amorphous Si3N4 with 4.3 F and 4.3 NH per nm², O atom (in O2; bonded to O, and to Si of the surface) of reacted O2 (split into O (on N) and O (on Si)), coverage 0.86 per nm² / r2SCAN+rVV10 (remark: one small patch, and a learned potential made the glass; the surface is metastable, as it has a lower form; other products may be lower) / O-O bond distance: 1.59 angstrom / O–Si bond length to the surface: 1.65 angstrom / z coordinate relative to the highest non-hydrogen atom of the slab without adsorbate: -0.5 angstrom
hexagonal vanadium disilicide (VSi<sub>2</sub>) (P6<sub>2</sub>22, hexagonal), F<sub>i</sub> diffusion, fastest direction: [001] / RPBE + harmonic transition-state theory on rescaled r2SCAN geometries and vibrations (remark: not checked against measurements; most of the impurity would be trapped at vacancies, so a measured diffusivity would be lower; reaching this path from the most stable site may cost more) / log₁₀ D (D in m²/s) at 100 °C: -13.0 / log₁₀ D (D in m²/s) at 400 °C: -10.0 / log₁₀ D (D in m²/s) at 800 °C: -8.7 / effective activation energy of diffusivity, −k<sub>B</sub> d(ln D)/d(1/T), at 400 °C: 0.48 eV / log₁₀ of the diffusivity prefactor in m²/s at 400 °C: -6.4
AlHF(ads) on Pt(111) / RPBE//rev-vdW-DF2 (remark: the same calculation in rev-vdW-DF2 missed its lab check; some starts fell apart, so it may be short-lived) / formation energy referenced to solid aluminum and HF gas: -2.19 eV
trigonal divanadium nitride (V<sub>2</sub>N) (P-31m, trigonal), B<sub>i</sub> diffusion, in the (001) plane, along the fastest direction, B<sub>2</sub>H<sub>6</sub> and H<sub>2</sub> at 1 bar each, hypothetical dilute solid solution with no compound phases / r2SCAN + harmonic transition-state theory (remark: not checked against measurements; the lowest interstitial has a host atom off its site, which may take a high barrier to reach; in the undisturbed crystal it would dissolve less, bind to vacancies more strongly and perhaps move faster; one saddle of the network is mostly a move of host atoms, with an assumed prefactor) / log10 permeability in atoms/(m·s) at 100 °C: -12.7
Cd-doped 4H-SiC (P6₃mc, 1.3×10²¹ cm⁻³, 2.78% of C sites substituted), neutral dopant in a periodic supercell, hexagonal site with 4 Si neighbors, undoped r2SCAN lattice parameters, 3m site symmetry, without SOC / LAK on r2SCAN geometries (remark: not checked against measurements; another form is close in energy, and other methods may prefer it) / Cd-projected weight of the conduction-band edge: 8.5 % / E<sub>c</sub>(minority spin) − E<sub>c</sub>(majority spin): 0.011 eV
monoclinic zirconium(IV) oxide (P2<sub>1</sub>/c, monoclinic), Sc dopant on a Zr site (Sc<sub>Zr</sub>), charge 0, spin 1/2, about C1 symmetry, nucleus: Sc with 7 O at 2.06 to 2.35 Å, part of the defect, 2.2 Å from the atom with the most spin / DD-PBE0 on HSE06 geometries (remark: a lower, rearranged state exists) / Voronoi spin population of the atom: -0.009 electrons
one Sc atom on suspended single-layer 1T-TiS<sub>2</sub> with a closest-spaced pair of V_S, one per face / rev-vdW-DF2 on r2SCAN+rVV10 geometries (remark: the same calculation in r2SCAN+rVV10 missed its lab check; the empty opening is metastable; at its deepest site the atom has taken the place of one Ti, which it pushed off) / E<sub>bind</sub> at the most favourable binding site, free-atom reference, positive when bound: 5.60 eV / energy relative to an adatom on the pristine sheet at its deepest site: 0.50 eV
(2×1)-reconstructed Si(100) carrying one F on every dimer atom, etch step F(g) → F (on its neighbour Si), with none of the surface's bonds parted (the first reaction of F• near the C-Si back bond of (*Si)2(*SiF)CF; C in place of the reacting Si atom), surface area of 1.18 nm² per cell / r2SCAN+rVV10 (remark: a structure isn't fully relaxed; its electronic state is in doubt) / new Si–F bond length in the product: 1.64 angstrom
gaseous Ge(SiH3), name: (silyl)germanium / binary-encounter-Bethe (BEB) theory on G0W0 levels//ωB97X-D3(BJ) (remark: not checked against measurements) / Maxwellian electron-impact ionization rate coefficient at T<sub>e</sub> = 2 eV: 9e-16 m³/s / Maxwellian electron-impact ionization rate coefficient at T<sub>e</sub> = 3 eV: 5.1e-15 m³/s / Maxwellian electron-impact ionization rate coefficient at T<sub>e</sub> = 5 eV: 2.4e-14 m³/s / Maxwellian electron-impact ionization rate coefficient at T<sub>e</sub> = 10 eV: 9.4e-14 m³/s
amorphous oxide with a metal composition of In:Ga:Zn = 2:3:1, O atom (bonded to 1 In and 2 Ga at 1.83 to 2.58 Å), defect-free, melt-quenched sample 8 / HSE06 on r2SCAN geometries (remark: such values missed their lab check; a learned potential made the glass) / oxygen-17 quadrupolar coupling C_Q: 4.90 MHz
encounter complex of RuCl₄ and H₂O en route to the oxidative-addition product RuH(OH)Cl₄ in the gas phase, spin singlet / r2SCAN-D4//ωB97X-D3(BJ) (remark: not checked against measurements; a ground state's spin is unsure) / enthalpy at 298 K with respect to the infinitely separated reactants: -55.6 kJ mol⁻¹
bare anatase TiO<sub>2</sub> (101) slab, ligand transfer O* + CCl4 → O-CCl3* + Cl*, which hands Cl to a top Ti atom (originally bonded to 5 O), surface area of 1.55 nm² per cell / HSE06-D3(BJ)//r2SCAN+rVV10 (remark: not checked against measurements) / adsorption energy E<sub>ads</sub> prior to reaction, with negative values for exothermic adsorption: -0.67 eV / ΔE<sub>rxn</sub> (separated reactants → product): -1.71 eV
AlN(0001), with three F for every four top Al atoms, N atom (bonded to 2 C, and to Al of the surface) of intact adsorbed pyridine, coverage 1.00 per nm² / r2SCAN on r2SCAN+rVV10 geometries (remark: the slab has an unscreened polarization field; a bond of the surface opens) / Bader atomic charge q(N) in the electronic ground state: -1.51 e / Q<sub>Bader</sub> of N (final state, incl. core-hole charge): -1.30 e / ΔN<sub>Bader</sub> of the adsorbate (core-hole state minus ground state, overestimates charge transfer): 0.15
cleavage of the Si–Si bond in the Si cluster model Si(SiH<sub>3</sub>)(OH)<sub>2</sub>-SiH<sub>3</sub> by HF in water, no explicit water beyond the model, etchant concentration 1 mol·L⁻¹, direct mechanism, no adduct formed / ωB97M-V/C-PCM//B3LYP-D4 (remark: this method missed its lab check; the change with temperature is unreliable) / log10 of the pseudo-first-order Eyring rate constant per bond in s⁻¹ at 80 °C and 1 mol/L etchant: -10.9
an O vacancy near the interface of SiO2 on GaN(1-100), 5.4 Å into the amorphous SiO2 from interface 1, at a site bonded to 2 Si / HSE06 (remark: one site in one model) / net magnetic moment (spin only) in charge state 0: 0.00 μB / shortest Si-Si distance across the vacancy in charge state 0: 2.39 angstrom
a-InGaO (In:Ga = 1:2), O atom (bonded to 3 In and 1 Ga; to 2 In and 2 Ga without the defect; 3.55 Å from the defect) at an O vacancy (charge 0; the missing O was bonded to 3 Ga; nearest metals Ga at 1.6 Å, Ga at 2.0 Å, Ga at 2.1 Å, In at 3.3 Å and Ga at 3.4 Å) / HSE06 on r2SCAN geometries (remark: such values missed their lab check; a learned potential made the glass; includes a lasting rearrangement of the glass) / oxygen-17 quadrupolar coupling C_Q: 2.66 MHz